Computed values

We ran DFT-r2SCAN on N on O's site in amorphous In-Ga-Zn oxide (In:Ga:Zn = 4:2:3) (charge 0, with N bonded to Ga at 1.89 Å, In at 2.12 Å, In at 2.16 Å) (remark: a learned potential made the glass) and found that its Bader charge of that N is -1.16 e.
We ran HSE06 on r2SCAN+rVV10 geometries on the polar Pca2₁ phase of ZrO2 with 9.38 cat.% Ni and compensating vacancies on 4.69% of O sites (fully relaxed, one Zr29Ni3O61 SQS, lowest unconstrained polarization switching pathway found for 32 f.u.) (remark: not checked against measurements; its saddle is one of uniform reversal) and found that its switching barrier is 17.7 meV per formula unit.
When the polar Pca2₁ phase of ZrO2 with 6.25 cat.% Sc and compensating vacancies on 1.56% of O sites ((111) film, -1% biaxial strain, Zr30Sc2O63 SQS cell, homogeneous polarization switching with polar and spacer layers interchanged) is calculated with r2SCAN+rVV10 (remark: not checked against measurements), the switching barrier is 38.7 meV per formula unit, the energy of the reversed state relative to the start, with the dopants left in place is 15.3 meV per formula unit, the spontaneous polarization (half the charge switched along c) is 52.3 μC/cm² and the spontaneous polarization (normal to the film) is 30.8 μC/cm².
We ran r2SCAN+rVV10//rev-vdW-DF2 on the reaction 1/2 Ni2Si(s) + Si2Cl6(g) → NiSi(s) + 3/2 SiCl4(g) (remark: not checked against measurements) and found that its electronic reaction energy is -0.32 eV, its reaction free energy with each gas at 1 bar (200 °C) is -0.58 eV, its reaction free energy with each gas at 1 bar (300 °C) is -0.62 eV and its reaction free energy with each gas at 1 bar (400 °C) is -0.66 eV.
We ran LAK on r2SCAN geometries on an O atom (bonded to 1 In, 2 Ga and 1 Zn; 2.54 Å from the defect) at an O vacancy holding two H (charge 0; as two H on metals; the missing O was bonded to 3 In and 1 Zn; nearest metals Zn at 1.9 Å, In at 2.2 Å, In at 2.2 Å, In at 2.3 Å and Ga at 3.1 Å) in amorphous InGaZnO4 (cooled at 3 K/ps) (remark: such values missed their lab check; a learned potential made the glass) and found that its quadrupole coupling C_Q of ¹⁷O is 2.87 MHz.
We ran HSE06 on r2SCAN geometries on a Zn atom (bonded to 4 O at 1.90 to 2.03 Å) in amorphous indium-zinc oxide (1:1 In:Zn) (quenched sample no. 1, free of defects) (remark: such values missed their lab check; a learned potential made the glass) and found that its quadrupole coupling C_Q of ⁶⁷Zn is -22.7 MHz.
We ran ωB97X-D3(BJ) on gaseous Al(OMe)2⁺ (singlet, cation of: dimethoxoaluminium) and found that its Hirshfeld charge on the Al atom is 1.14 e and its Hirshfeld charge on each methoxo ligand is -0.07 e.
When the reaction PH2* → PH* + H* (decomposition of an adsorbed fragment; the group's H moves to a surface Ge atom that is two bonds from its site, and its P atom bonds to a surface Ge atom that is two bonds from its site) at the two atoms of one dimer (Ge-PH2 and Ge-H) on otherwise clean Si(001)-(2×1) with all first-layer atoms being Ge (2.36 nm² supercell) is calculated with r2SCAN+rVV10 (remark: this method missed its lab check on barriers; a spin crossing wasn't calculated; a state with two lone dangling bonds may have a lower, spin-polarized form), the activation barrier is 1.16 eV and the reverse barrier is 0.81 eV.
When an isolated Sc⁰–Nb⁰ atom pair (most stable electronic state found) is calculated with scalar-relativistic r2SCAN, the highest occupied orbital energy (0.6 Å apart) is -4.75 eV, the highest occupied orbital energy (0.7 Å apart) is -4.53 eV, the highest occupied orbital energy (0.8 Å apart) is -5.89 eV, the highest occupied orbital energy (0.9 Å apart) is -5.29 eV, the highest occupied orbital energy (1 Å apart) is -4.44 eV and the highest occupied orbital energy (1.1 Å apart) is -4.08 eV.
When BaPtCd2 (space group Cmcm) (r2SCAN structure, axes a < c < b) is calculated with r2SCAN + spin-orbit coupling + Boltzmann transport with a constant mean free path (remark: the same calculation in r2SCAN missed its lab check; so anisotropic that a polycrystal's value can lie far from the mean), the apparent carrier density from the size of the mean Hall coefficient at 295 K is 3.93 ×10²² cm⁻³ and the Hall mobility at 295 K per nm of mean free path is 0.772 cm²/(V s).
When the reaction OH* + APTES → C9H22NO3Si* + H2O (APTES = (3-aminopropyl)triethoxysilane) on amorphous Al2O3 with 7.2 OH per nm² (1.11 nm² cell) is calculated with r2SCAN+rVV10 (remark: crowded by its periodic images; one patch of a glass that a learned potential made; the slab has a lower form), the H-O distance at the transition state (a bond that the reaction forms) is 1.14 Å, the Al-N distance at the transition state (a bond that the reaction forms) is 1.91 Å, the N-H distance at the transition state (a bond that the reaction breaks) is 1.40 Å and the lower bound on the transition state's imaginary frequency is 608 cm-1.
We ran HSE06 on r2SCAN+rVV10 geometries on a periodic stack of TiO2 and SnO2 (110) layers sharing one rutile lattice (2/2 cation-layer stacking, stress-free) (remark: not checked against measurements) and found that its energy relative to 0.5 rutile TiO2 + 0.5 rutile SnO2 is 86.0 meV per formula unit.
We ran CCSD(T)//PBE0-D3(BJ) on the gas-phase reaction SiMe3(OPh) → SiMe3 + OPh (remark: not checked against measurements) and found that its bond dissociation enthalpy at 298 K is 425.5 kJ/mol.
We ran r2SCAN+rVV10 on the reaction Zn* + 2 F* + 2 iPrOH(g) → Zn vacancy + Zn(OiPr)2(g) + 2 HF(g) at a top Zn atom (originally bonded to 4 F and 1 O) on fluorinated wurtzite ZnO(10-10) with 11.9 F/nm² (1.34 nm² supercell) (remark: this method missed its lab check on which materials etch; the surface is metastable, as it has a lower form) and found that its overall reaction energy per atom removed is 3.36 eV.
We ran RPBE//rev-vdW-DF2 on the reaction Ta(N(CH3)2)4(NH)* → Ta(N(CH3)2)4* + NH* on N-terminated ε-TaN(10-11) (remark: this method puts whole depositions too far uphill) and found that its reaction energy (each species adsorbed separately) is -0.64 eV.
We ran optB86b-vdW on a parallel heterobilayer of ZrSe2 on GaSe with AbbA BcA stacking (registry given bottom first, anions in caps, strained to a shared lattice constant a) (remark: not checked against measurements) and found that its calculated band gap is 0.4 eV.
We ran ωB97M-V//PBE0-D3(BJ) on the gas-phase reaction Hf(NEt2)4 + HF → HfF(NEt2)3 + HNEt2 (remark: not checked against measurements; the reactants first form a complex; the barrier from the reactants' complex may be much higher) and found that its activation enthalpy at 298 K (one step, from separated reactants) is -42.6 kJ/mol, its Gibbs energy of activation at 298 K and 1 bar (one step, from separated reactants) is 5 kJ/mol, its Gibbs energy of activation at 500 K and 1 bar (one step, from separated reactants) is 37 kJ/mol and its Gibbs energy of activation at 700 K and 1 bar (one step, from separated reactants) is 70 kJ/mol.
When Si-terminated IrSi(011) slab (axes b < a < c) carrying adsorbed SiH2I2 is calculated with optB88-vdW//rev-vdW-DF2 (remark: the same calculation in rev-vdW-DF2 missed its lab check; some starts fell apart, so it may be short-lived), the adsorption energy (negative if bound) is -0.80 eV and the formation energy (against HI(g), SiH4(g) and H2(g)) is -2.16 eV.
We ran LC-ωPBE-D3(BJ)/SMD//B3LYP-D4 on the aqueous cleavage of the Si-Sb bond of SiH2(OH)-SbH2 (a cluster model of antimony-doped silicon) by HF2⁻ (1 M etchant, 3 more waters treated explicitly, associative channel) (remark: this method missed its lab check; the vibrations don't confirm a saddle) and found that its Gibbs energy of the first transition state relative to the separated reactants (Si-F forms, 25 °C) is 49.5 kJ/mol.
We ran B3LYP-D4/C-PCM with no outer waters on [Zr(C2H5O7P2)(OH)(H2O)4] dissolved in water (dodecahedral, singlet, ligand bound by 3 phosphoryl O, protonated at alcohol O and phosphoryl O; ligand, in any protonation state: 1-hydroxyethane-1,1-diphosphonate) and found that its highest harmonic wavenumber is 3819 cm-1.
When TiAl3-type Pd3Ta ((100) surface orientation, [010] transport direction, no grain boundaries, purely diffuse surface scattering) is calculated with r2SCAN + a Boltzmann size-effect model (remark: not checked against measurements; its bulk resistivity comes from a calculation that missed its lab check), the thin-film resistivity at 295 K (5 nm thick) is 16.9 μΩ cm, the thin-film resistivity at 295 K (10 nm thick) is 13.4 μΩ cm and the thin-film resistivity at 295 K (20 nm thick) is 11.3 μΩ cm.
When the initial uptake of MoO2Cl2 after the inhibitor 3-hexyne (100 Pa; a layer with a one-molecule gap in each cell wherever it stays) on bare Mo(110) versus amorphous Ta2O5 with 4.7 OH per nm² (precursor at 10 Pa) is calculated with transition-state theory on optB88-vdW//r2SCAN+rVV10 (no better than guessing on published processes) (remark: r2SCAN+rVV10 missed its lab check on sticking probabilities; first steps on ideal surfaces, not a film's selectivity; one patch of a glass that a learned potential made; the slab has a lower form; this approach missed its lab check on selectivity; uptake on Mo(110) may be too high; uptake on Ta2O5 may be too high), the log10 of the uptake rate on Mo(110) over that on Ta2O5 (250 °C) is 0.0, the log10 of the uptake rate on Mo(110) over that on Ta2O5 (400 °C) is 0.0 and the log10 of the uptake rate on Mo(110) over that on Ta2O5 (550 °C) is 0.1.
When splitting of chemisorbed COH into adsorbed CO and a hydrogen adatom on Al-terminated Al3Ta(110) is calculated with r2SCAN+rVV10//rev-vdW-DF2 (remark: the same calculation in rev-vdW-DF2 missed its lab check), the activation barrier from the adsorbed reactant is 0.86 eV.
When the gas-phase dissociative ionization e⁻ + IrCp(cod) → IrCp⁺ + cod + 2 e⁻ (cod: 1,5-cyclooctadiene) is calculated with PBE0-D3(BJ)//ωB97X-D3(BJ) (remark: not checked against measurements), the thermochemical threshold energy at 0 K is 11.76 eV.
When substitutional As on the Ga site (As_Ga) in α-Ga2O3 (defect charge q = 0, orientation-averaged) is calculated with HSE06 (partly with r2SCAN force constants) + T-matrix and Boltzmann transport (remark: the same calculation in r2SCAN missed its lab check; may not be converged in the phonon mesh), the lattice thermal conductivity at 300 K (1e17 defects/cm³) is 14.7 W/(m K), the lattice thermal conductivity at 300 K (1e18 defects/cm³) is 14.7 W/(m K), the lattice thermal conductivity at 300 K (1e19 defects/cm³) is 14.3 W/(m K), the lattice thermal conductivity at 300 K (1e20 defects/cm³) is 12.4 W/(m K) and the lattice thermal conductivity at 300 K (1e21 defects/cm³) is 7.43 W/(m K).
We ran RPBE//rev-vdW-DF2 on the reaction Ti(NH)Cl3* → Ti(HCl)NCl2* on N/Ti-terminated TiN(100) (remark: this method puts whole depositions too far uphill; a bond is so stretched that an adsorbate may be little more than its pieces) and found that its reaction energy (each species adsorbed separately) is 2.17 eV.
We ran ωB97X-D3(BJ) on the protolytic elimination of H2 from SiH2Cl2 + HCOOH to form SiHCl2OCHO in the gas phase and found that its Si-H distance (reacting bond in the first reactant) is 1.47 Å, its Si-H Mayer bond order (reacting bond in the first reactant) is 0.94, its Hirshfeld charge on the Si in the first reactant is 0.35 e, its H-O distance (reacting bond in the second reactant) is 0.97 Å and its H-O Mayer bond order (reacting bond in the second reactant) is 0.95.
When an O atom (bonded to 2 In and 1 Zn; 3.41 Å from the defect) at interstitial H (charge -1; as a hydroxyl; nearest metals Zn at 2.3 Å, Zn at 2.4 Å, In at 2.7 Å, In at 2.7 Å and In at 3.1 Å) in amorphous In-Ga-Zn oxide (In:Ga:Zn = 5:1:6) is calculated with DFT-r2SCAN (remark: not checked against measurements; a learned potential made the glass; metals trap two of the electrons, and in HSE06 such forms are almost never as stable as charge +1; includes a lasting rearrangement of the glass; without the cell's charged background, about 0.2 eV higher per unit of positive charge; with the core hole its sign may differ), the initial-state O 1s binding-energy shift (relative to its element's mean in the defect-free film) is -0.10 eV and the initial-state O 1s binding-energy shift (relative to the same atom without the defect) is 0.11 eV.
When Ti adatom on a freestanding 1T-phase SnSe2 monolayer is calculated with DFT-HSE06 (remark: the same atoms are lower as another defect; such sites, shapes and spins missed their lab check), the height of the Ti atom above the sheet's outer atomic plane (charge +1) is 0.50 Å and the Bader charge of the Ti atom (charge +1) is 1.54 e.
We ran r2SCAN+rVV10 on O-deficient, Sr-doped monoclinic Hf0.5Zr0.5O2 (P21/c), 6.25% of cation sites holding Sr and 3.12% of O sites empty for charge neutrality (fully relaxed, single Hf15Zr15Sr2O62 SQS) and found that its monoclinic angle is 98.7 degrees and its volume per cation site is 35.04 Å³.
We ran r2SCAN + Kubo-Greenwood on PBEsol geometries on amorphous solid Pt2Al3 (melt-quenched, static structure) (remark: this method missed its lab check on glasses; a learned potential made the glass) and found that its residual resistivity is 158 μΩ cm.
We ran B2GP-PLYP-D3(BJ)//ωB97X-D3(BJ) on the gas-phase dissociation WOCl4(NCMe) → WCl4(NCMe) + O (NCMe: acetonitrile) (remark: not checked against measurements) and found that its bond dissociation energy at 0 K is 6.10 eV.